First-principles data

HSE06 hybrid DFT gives Al on Si's site next to S on O's site in α-quartz SiO2 in P3221 (charge +2, spin 1/2, about C1 symmetry, nucleus: Al with 4 O at 1.66 to 1.92 Å and 1 Si at 2.62 Å, part of the defect, 3.57 Å from the atom with the most spin) (remark: the isotropic part lacks core polarization) a principal ²⁷Al hyperfine value (smallest in size) of -0.26 MHz, a principal ²⁷Al hyperfine value (middle in size) of -1.64 MHz and a principal ²⁷Al hyperfine value (largest in size) of -1.85 MHz.

rev-vdW-DF2 gives bond scission in HCOOH* to give HCO* and OH* on Ru(0001) with a pre-existing CH₃ adlayer of density 5.9 nm⁻² (1.02 nm² surface supercell) (remark: not checked against measurements; an adsorbed state may be short-lived) a reaction energy (each species adsorbed separately) of -0.40 eV.

HSE06+D3(BJ) + transition-state theory with a kT/h prefactor gives an O dangling bond (backed by two Hf) near the interface of amorphous HfO₂ on monolayer WS₂ (1.2 Å into the amorphous HfO2 from interface 1, total charge 0, reaction: O-H + H′2 → O-H′ + HH′) (remark: one path at one site in one model; not checked against measurements) a log10 of the zero-point-corrected forward rate per second (at 125 °C) of -2.8, a log10 of the zero-point-corrected forward rate per second (at 400 °C) of 3.8, a log10 of the zero-point-corrected reverse rate per second (at 125 °C) of -2.8 and a log10 of the zero-point-corrected reverse rate per second (at 400 °C) of 3.8.

HSE06 hybrid DFT predicts that La on Hf's site next to interstitial Cu in monoclinic HfO2 in P21/c (charge -1, spin 1/2, about C1 symmetry) (remark: this charge is never the stable one) has a net spin on all the Cu atoms of 0.27 electrons, a net spin on all the Hf atoms of 0.36 electrons, a net spin on all the La atoms of 0.00 electrons and a net spin on all the O atoms of 0.37 electrons.

optB88-vdW//rev-vdW-DF2 predicts that CH₃NC(CH₃)(O)O(ads) → CH₃NC(CH₃)O(ads) + O(ads) on the Cu(111) surface (remark: not checked against measurements) has a reaction energy (each species adsorbed separately) of -1.18 eV.

HSE06-D3(BJ)//r2SCAN+rVV10 with a ωB97M-V cluster correction predicts that the etch step (*Si)SiF3 + Cl(g) → *Si• + SiClF3(g) (Cl• breaking the last Si-Si back bond; once the site has reacted with 2 F2) on Si(110) capped by a monolayer of F, one on each topmost Si (surface unit cell of 1.25 nm²) (remark: not checked against measurements; without the halogen atom's spin-orbit coupling) has an adsorption energy before reaction (negative if bound) of -0.11 eV.

DD-PBE0 on HSE06 geometries predicts that a complex of a N-on-O substitution and an Al-on-Hf substitution (N_O–Al_Hf) in HfO₄Zr in Pc (polar orthorhombic phase, Hf and Zr in alternate (001) planes, charge -1, spin 1/2, on the O site with 2 Hf and 1 Zr at a mean 2.11 Å, about C1 symmetry, nucleus: O with 1 Hf at 2.02 Å and 2 Zr at 2.02 to 2.12 Å, 2.9 Å from the atom with the most spin) (remark: this charge is never the stable one) has an isotropic ¹⁷O hyperfine coupling a of -6.97 MHz, an axial ¹⁷O hyperfine coupling b (A∥ = a + 2b) of -2.79 MHz, a quadrupole coupling eQVzz/h of ¹⁷O of -0.96 MHz and a net spin on the atom (in its Voronoi cell) of 0.017 electrons.

rev-vdW-DF2 gives an ordered monolayer of the alkyne C14H26 (R-C≡CH → RCC* + ½ H2, R = dodecyl) on clean Ag(111) single-crystal surface (5.56 molecules/nm², 2 per cell) (remark: this kind of calculation missed its lab check; such tilts were far too large) a mean tilt of the tails from the surface normal of 17 degrees.

PBEsol ΔSCF on r2SCAN+rVV10 geometries gives a C atom (bonded to 2 H and 2 C; one of 2 alike) of intact adsorbed trimethyl(pyrrolidino)silane on hydroxylated anatase TiO₂(001) surface (4.7 terminal OH/nm²) (areal coverage of 0.78 per square nanometer) (remark: its lab check passed, but had no case like this; the real surface's full reconstruction is left out; at best metastable, as a reacted form is lower) a core-level C 1s binding energy (from the vacuum level of the adsorbate-free surface, calibrated to one measured line) of 290.06 eV.

r2SCAN meta-GGA gives Ti on Si's site next to a vacancy of N in beta-Si3N4 in P63/m (on the N site with 3 Si neighbours at a mean 1.73 Å, net spin 0 μB at charge -1 and 1 μB at charge -2, in a metastable form at charge -2) a mass-weighted displacement ΔQ between the charge states (-1/-2) of 0.97 amu^½ Å and a largest displacement of an atom between the charge states (-1/-2) of 0.10 Å.

r2SCAN ΔSCF on r2SCAN+rVV10 geometries predicts that a surface Ga atom (bonded to 3 O, and to N of the adsorbate; level with the adsorbate-free surface's top heavy atom) beside the adsorbed product of the step NH3 → NH2* + H* (NH3 dissociates at a bond to H) on bare (010) β-Ga₂O₃ (areal coverage of 0.73 per square nanometer) (remark: its lab check passed, but had no case like this; the surface is metastable, as it has a lower form; its calibration, in a metal, may not carry over; the product may have lower forms) has a core-level Ga 2p3/2 binding energy (from the vacuum level of the adsorbate-free surface, calibrated to one measured line) of 1123.04 eV.